Computed values

La4Ge2SSe [Imma], Imma order with 62% unlike pairs; MACE-MPA-0 (machine-learned potential); aggregate shear-wave velocity V$_{S}$ 2.321 km s⁻¹; Debye temperature from elastic wave velocities 250.5 K
Ga4P3Bi [I-42m]; GGA-PBEsol; aggregate shear-wave velocity V$_{S}$ 2.821 km s⁻¹; Debye temperature from elastic wave velocities 330.4 K
trigonal In$_{4}$Al$_{2}$P$_{3}$As$_{3}$ [P3m1]; GAM; aggregate shear-wave velocity V$_{S}$ 2.800 km s⁻¹; Debye temperature from elastic wave velocities 311.2 K
Zn3SiGe2C3S3 [P31c]; PET-OMat-S (machine-learned potential); aggregate shear-wave velocity V$_{S}$ 3.946 km s⁻¹; Debye temperature from elastic wave velocities 526.4 K
Zr3Ru3Si2Ge [P-62c]; PET-OMAD-S (machine-learned potential); aggregate shear-wave velocity V$_{S}$ 3.273 km s⁻¹; Debye temperature from elastic wave velocities 433.9 K
WMoPt2 [Cmmm]; BEEF-vdW; aggregate shear-wave velocity V$_{S}$ 2.809 km s⁻¹; Debye temperature from elastic wave velocities 372.6 K
LiYbTe2 [Fd-3m]; GGA-PBEsol; aggregate shear-wave velocity V$_{S}$ 1.901 km s⁻¹; Debye temperature from elastic wave velocities 209.8 K
orthorhombic SrPtH$_{4}$ [Immm]; LDA; aggregate shear-wave velocity V$_{S}$ 1.816 km s⁻¹; Debye temperature from elastic wave velocities 268.7 K